DFT results

[r²SCAN] La4Au2O (Cmce): field gradient Vzz (O) = 2.73 ×10²¹ V/m², field gradient's asymmetry (O) = 0.02, quadrupole coupling size (O) = 1.69 MHz, highest NQR line (O) = 0.508 MHz
[r²SCAN] Y3Pd4Zn4 (Immm): field gradient Vzz (Zn) = -2.92 ×10²¹ V/m², field gradient's asymmetry (Zn) = 0.00, quadrupole coupling size (Zn) = 8.62 MHz, highest NQR line (Zn) = 2.59 MHz
[r2SCAN+rVV10] KLaHgSe3 (Cmcm): field gradient Vzz (K) = -0.37 ×10²¹ V/m², field gradient's asymmetry (K) = 0.91, quadrupole coupling size (K) = 0.541 MHz, highest NQR line (K) = 0.305 MHz, field gradient Vzz (La) = 5.43 ×10²¹ V/m², field gradient's asymmetry (La) = 0.44
[r²SCAN] LiRaYO3 (Cmcm): field gradient Vzz (Li) = -0.112 ×10²¹ V/m², field gradient's asymmetry (Li) = 0.25, quadrupole coupling size (Li) = 0.108 MHz, highest NQR line (Li) = 0.055 MHz, field gradient Vzz (Ra) = 24.7 ×10²¹ V/m², field gradient's asymmetry (Ra) = 0.35
[r²SCAN] YNiPb (Pnma): field gradient Vzz (Y) = -1.35 ×10²¹ V/m², field gradient's asymmetry (Y) = 0.59, field gradient Vzz (Ni) = 2.24 ×10²¹ V/m², field gradient's asymmetry (Ni) = 0.72, quadrupole coupling size (Ni) = 8.76 MHz, highest NQR line (Ni) = 4.74 MHz
[r²SCAN] Mg4Pd5Au4 (I4/m): field gradient Vzz (Mg) = -0.35 ×10²¹ V/m², field gradient's asymmetry (Mg) = 0.71, quadrupole coupling size (Mg) = 1.70 MHz, highest NQR line (Mg) = 0.471 MHz
[r²SCAN] Cu3Ag (Cmcm): field gradient Vzz (Ag) = 1.25 ×10²¹ V/m², field gradient's asymmetry (Ag) = 0.69
[r²SCAN] Zr4In2CN (P-3m1): field gradient Vzz (In) = -25.7 ×10²¹ V/m², field gradient's asymmetry (In) = 0.00, quadrupole coupling size (In) = 479 MHz, highest NQR line (In) = 79.9 MHz, field gradient Vzz (C) = 0.18 ×10²¹ V/m², field gradient's asymmetry (C) = 0.00
[r²SCAN] CdHfGeO5 (C2/c): field gradient Vzz (Ge) = 2.98 ×10²¹ V/m², field gradient's asymmetry (Ge) = 0.96, quadrupole coupling size (Ge) = 14.1 MHz, highest NQR line (Ge) = 2.17 MHz
[r²SCAN] Li5ScSn6 (P2/m): field gradient Vzz (Sc) = -0.30 ×10²¹ V/m², field gradient's asymmetry (Sc) = 0.34, quadrupole coupling size (Sc) = 1.58 MHz, highest NQR line (Sc) = 0.335 MHz
[r2SCAN+rVV10] SrGdCuTe2Se (Cmcm): field gradient Vzz (Te) = 13.2 ×10²¹ V/m², field gradient's asymmetry (Te) = 0.27, field gradient Vzz (Se) = 10.7 ×10²¹ V/m², field gradient's asymmetry (Se) = 0.76
[r²SCAN] Ba6Rh2PdAu (R3): field gradient Vzz (Pd) = -3.18 ×10²¹ V/m², field gradient's asymmetry (Pd) = 0.00, quadrupole coupling size (Pd) = 50.8 MHz, highest NQR line (Pd) = 15.2 MHz
[r2SCAN+rVV10] Ba2Bi (Pnma): field gradient Vzz (Bi) = 10.3 ×10²¹ V/m², field gradient's asymmetry (Bi) = 0.15, quadrupole coupling size (Bi) = 105 MHz, highest NQR line (Bi) = 17.5 MHz
[r2SCAN+rVV10] K2InGaBr4 (P2/m): field gradient Vzz (In) = -0.37 ×10²¹ V/m², field gradient's asymmetry (In) = 0.09, quadrupole coupling size (In) = 6.95 MHz, highest NQR line (In) = 1.16 MHz, field gradient Vzz (Ga) = 0.122 ×10²¹ V/m², field gradient's asymmetry (Ga) = 0.08
[r²SCAN] Fe2Bi3 (R-3c): field gradient Vzz (Fe) = -4.54 ×10²¹ V/m², field gradient's asymmetry (Fe) = 0.00, field gradient Vzz (Bi) = 50.1 ×10²¹ V/m², field gradient's asymmetry (Bi) = 0.35, quadrupole coupling size (Bi) = 512 MHz, highest NQR line (Bi) = 84.4 MHz
[r²SCAN] CuTi2O2(PO4)2 (P21/c): field gradient Vzz (Cu) = -16.9 ×10²¹ V/m², field gradient's asymmetry (Cu) = 0.06, quadrupole coupling size (Cu) = 89.7 MHz, highest NQR line (Cu) = 44.9 MHz, field gradient Vzz (Ti) = -3.29 ×10²¹ V/m², field gradient's asymmetry (Ti) = 0.78
[r²SCAN] Sc12Co6Sb (Im-3): field gradient Vzz (Sc) = -2.53 ×10²¹ V/m², field gradient's asymmetry (Sc) = 0.19, quadrupole coupling size (Sc) = 13.4 MHz, highest NQR line (Sc) = 2.87 MHz, field gradient Vzz (Co) = 5.98 ×10²¹ V/m², field gradient's asymmetry (Co) = 0.72
[r²SCAN] Rb4Nb2Si8O23 (P-1): field gradient Vzz (Nb) = -7.08 ×10²¹ V/m², field gradient's asymmetry (Nb) = 0.08, quadrupole coupling size (Nb) = 54.8 MHz, highest NQR line (Nb) = 9.13 MHz
[r2SCAN+U] CuCr2(P2O7)2 (P21/c): field gradient Vzz (Cu) = -11.5 ×10²¹ V/m², field gradient's asymmetry (Cu) = 0.11, quadrupole coupling size (Cu) = 61.2 MHz, highest NQR line (Cu) = 30.7 MHz, field gradient Vzz (Cr) = 1.40 ×10²¹ V/m², field gradient's asymmetry (Cr) = 0.26
[r2SCAN+rVV10] Cs2BeHfTe4 (Fddd): field gradient Vzz (Te) = 18.6 ×10²¹ V/m², field gradient's asymmetry (Te) = 0.16
[r²SCAN] TiGa2Al (I4/mmm): field gradient Vzz (Ti) = -1.19 ×10²¹ V/m², field gradient's asymmetry (Ti) = 0.00, quadrupole coupling size (Ti) = 7.10 MHz, highest NQR line (Ti) = 1.52 MHz, field gradient Vzz (Ga) = -4.46 ×10²¹ V/m², field gradient's asymmetry (Ga) = 0.00
[r²SCAN] KNa2ThF8 (I-4m2): field gradient Vzz (K) = -0.81 ×10²¹ V/m², field gradient's asymmetry (K) = 0.00, quadrupole coupling size (K) = 1.18 MHz, highest NQR line (K) = 0.591 MHz, field gradient Vzz (Th) = -0.14 ×10²¹ V/m², field gradient's asymmetry (Th) = 0.00
[r²SCAN] Ca4Ta2O9 (P63/m): field gradient Vzz (Ta) = 25.8 ×10²¹ V/m², field gradient's asymmetry (Ta) = 0.00, quadrupole coupling size (Ta) = 1978 MHz, highest NQR line (Ta) = 424 MHz
[r2SCAN+rVV10] Eu4As2O (I4/mmm): field gradient Vzz (As) = -5.91 ×10²¹ V/m², field gradient's asymmetry (As) = 0.00, quadrupole coupling size (As) = 44.5 MHz, highest NQR line (As) = 22.2 MHz, field gradient Vzz (O) = 4.36 ×10²¹ V/m², field gradient's asymmetry (O) = 0.00